formula & space group & case & expt. & functional & remark & work function [eV] \\
\hline
Ga$_{4}$Ca$_{3}$Si$_{2}$ & - & (110)-oriented film, ca. 8 Å thick, in the ordered crystal's own setting, outermost Ca sites occupied by Sr & - & DFT-HSE06 & doubtful: this k-mesh is coarse for a metal & 3.7 \\
Al$_{2}$B$_{3}$As$_{3}$Sb$_{2}$ & Imm2, #44 & (010) face, 7.5-Å-thick slab & - & DFT-r2SCAN & doubtful: the cells may differ in a second way, such as a distortion that only some of them made, so their differences needn't come from the stated change & 4.5 \\
WSc$_{6}$Sb$_{2}$ & P$\bar{6}$2m, #189 & (10$\bar{1}$0) face, 13.1-Å-thick slab & - & DFT-r2SCAN & - & 3.1 \\
Y4Ag2InGa & R-3m & (11-20) surface, 7.7 Å film & - & DFT-HSE06 & - & 3.7 \\
VGe$_{2}$O$_{6}$ & C2/c, #15 & (001) face, 7.8-Å-thick slab & - & HSE12s & doubtful: this k-mesh is coarse for a metal & 7.2 \\
CuIrMg$_{4}$ & P4/mmm, #123 & (110) face, 9.1-Å-thick slab & - & r2SCAN-L & - & 4.0 \\
RhMo$_{4}$V$_{5}$ & P4/mmm, #123 & (101) face, 11.9-Å-thick slab & - & DFT-HSE06 & - & 3.6 \\
CsRbO2Cl & Cm & (010) surface, 7.3 Å film & - & mBEEF & doubtful: the cells may differ in a second way, such as a distortion that only some of them made, so their differences needn't come from the stated change & 4.2 \\
RaCrS2 & P4/nmm & (001) surface, 9.1 Å film & - & DFT-PBEsol & - & 2.9 \\
Mo$_{4}$Sc$_{3}$ & I4/mmm, #139 & (101) face, 9.4-Å-thick slab & - & DFT-r2SCAN & - & 3.6 \\
ordered Ba$_{0.5}$Sr$_{1.5}$Zn & C2/m, #12 & (110) face, 12.8-Å-thick slab & - & HSEsol & - & 2.6 \\
Au2Pd3Sn2 & C2/m & (001) surface, 6.5 Å film & - & DFT-PBEsol & - & 4.6 \\
CrCoAs$_{2}$ & Pmn2$_{1}$, #31 & (100) face, 5.2-Å-thick slab & - & DFT-PBEsol & - & 4.5 \\
RhIrBaB$_{2}$ & I$\bar{4}$m2, #119 & (100) face, 7.8-Å-thick slab & - & MS-B86bl & - & 3.5 \\
SnVO$_{4}$ & I4$_{1}$md, #109 & (100) face, 9.8-Å-thick slab & - & DFT-HSE06 & - & 5.6 \\
WTa$_{4}$ & I4/m, #87 & (100) face, 7.3-Å-thick slab & - & DFT-PBEsol & - & 4.1 \\
AlAu$_{6}$Y & C2/m, #12 & (010) face, 10.8-Å-thick slab & - & DFT-HSE06 & - & 4.4 \\
Ru$_{2}$Zr$_{3}$Si$_{4}$ & C2/m, #12 & (010) face, 6.0-Å-thick slab & - & DFT-PBEsol & - & 4.3 \\
Ba2Pd6CuP & R-3m & (11-20) surface, 13.6 Å film & - & DFT-PBEsol & - & 3.7 \\
Pd$_{2}$TiSc & P4/mmm, #123 & (110) face, 6.7-Å-thick slab & - & SOGGA & - & 3.7 \\
FeRh4Si2 & R-3m & (0001) surface, 19.9 Å film & - & DFT-PBEsol & - & 4.5 \\
SnPd$_{2}$Pt$_{2}$ & - & (100)-oriented film, approximately 9 Å in thickness, {100}-oriented with respect to the parent tetragonal axes & - & DFT-HSE06 & - & 4.8 \\
Ga$_{2}$PdRu & - & (110)-oriented film, t ≈ 9 Å, outermost Ga atoms replaced with Sn & - & DFT-r2SCAN & - & 4.3 \\
HfZr2CN2 & I4/mmm & (110) surface, 11.4 Å film & - & MS0 & - & 2.4 \\
Zr$_{2}$AsN & P4/mmm, #123 & (110) face, 5.0-Å-thick slab & - & rev-vdW-DF2 & - & 4.0 \\
La2Ir & P-3m1 & (10-10) surface, 3.6 Å film & - & DFT-PBEsol & - & 2.9 \\
SnCuSb$_{2}$ & I$\bar{4}$2d, #122 & (110) face, 4.3-Å-thick slab & - & DFT-PBEsol & - & 4.7 \\
fluorite-type Sn$_{2}$Pt & Fm$\bar{3}$m, #225 & (110) face, 9.1-Å-thick slab & - & DFT-HSE06 & - & 4.5 \\
InCuAg$_{2}$Se$_{4}$ & I$\bar{4}$2m, #121 & (100) face, 7.1-Å-thick slab & - & DFT-PBEsol & - & 5.4 \\
AlB2-type ZrB2 & P6/mmm & (10-11) surface, 10.8 Å film & ZrB2 (P6/mmm): work function 3.67 eV (extrapolated to 0 K; increases linearly with temperature, thermionic emission) & r2SCAN+SOC & - & 4.1 \\
ZnScMg$_{2}$ & P4mm, #99 & (110) face, 17.8-Å-thick slab & - & DFT (LDA) & - & 3.7 \\
TiNb3C2As2 & P3m1 & (11-20) surface, 8.2 Å film & - & optB88-vdW & - & 4.3 \\